{"compound": "chalcopyrite copper indium telluride", "system": "conduction electrons", "method": "r2SCAN + SOC", "remark": "The undoped crystal's own electrons and holes change the coefficient by 10 μV/K or more up to 10¹⁸ per cm³ at 600 K and up to 10¹⁹ at 900 K, and the second set's often at heavier doping and lower temperature too. Those values hang on the gap, and on giving electrons and holes the same relaxation time. r2SCAN usually makes a gap too narrow. HSE06 gives these bands a gap of 0.80 eV", "absolute Seebeck coefficient S(T = 300 K) at doping level N = 1e+18 cm⁻³ [uV/K]": -135, "absolute Seebeck coefficient S(T = 300 K) at doping level N = 1e+19 cm⁻³ [uV/K]": -50, "absolute Seebeck coefficient S(T = 300 K) at doping level N = 1e+20 cm⁻³ [uV/K]": -64}
{"compound": "monoclinic AlLi5S4", "space_group": "P2_1/m", "system": "positive charge carriers (holes)", "method": "r2SCAN + SOC", "absolute Seebeck coefficient S(T = 300 K) at doping level N = 1e+18 cm⁻³ [uV/K]": 555, "absolute Seebeck coefficient S(T = 300 K) at doping level N = 1e+19 cm⁻³ [uV/K]": 357, "absolute Seebeck coefficient S(T = 300 K) at doping level N = 1e+20 cm⁻³ [uV/K]": 168, "absolute Seebeck coefficient S(T = 300 K) at doping level N = 1e+21 cm⁻³ [uV/K]": 54}